First-principles data

BaMg2GaSi(112) surface (I4mm) by RPA, on RPBE's structures => adsorption energy of CO in the RPA -0.23 eV
Pt2InSb(11-20) surface (P-6m2), sites: 2 by RPA, on RPBE's structures => adsorption energy of CO in the RPA -0.80 eV